First-principles data

According to HSE06, RhPtCu2(11-20) [#160] (4.0 Å film) has a workfunction of 4.58 eV.
According to PBEsol, CoRh3Ni4Cu6 [#6] has a mean atomic volume of 11.6 Å3/atom.
At the HSE06 level, Sr2In2O5 [#12] shows an E_f of -2.10 eV/atom.
According to HSEsol, SrLa4Se5(110) [#139] (6.0 Å film) has a workfunction of 2.48 eV.
According to r²SCAN+rVV10, the (10-11) surface of NaMnCl3 [R-3] (21.6 Å film) (remark: doubtful: it includes the strain energy of another functional's geometry) has a surface energy of 0.39 J m-2.
At the SG4 level, a V_Sb^{×} center in BaAuSb [#194] (24-atom cell, from the pure elements) shows an energy of formation of 2.68 eV.
According to LDA, a 2D form of Sb2SeTe2 [#12] (2 layers) has an ionisation energy of 5.12 eV.
According to HSE06, the (10-10) surface of Ta2AgAl3 [P63/mmc] (13.4 Å film) has a calculated band-gap energy of 0.00 eV.